Computed values

A surface N atom (bonded to 2 H and Si, and to Si of the adsorbate; donating an H bond to N; level with the adsorbate-free surface's top heavy atom) beside intact adsorbed SiCl4 on β-Si3N4(0001) (6.0 NH2/nm², 6.0 NH/nm²) (θ = 0.67 nm⁻²) was studied in r2SCAN+rVV10, where its shortest N–H bond length equals 1.02 Å, its longest N–H bond equals 1.06 Å, its d_N-Si equals 1.86 Å, its N(surface)-Si(adsorbate) bond distance equals 1.84 Å and its H···acceptor distance of the hydrogen bond donated to N equals 1.72 Å.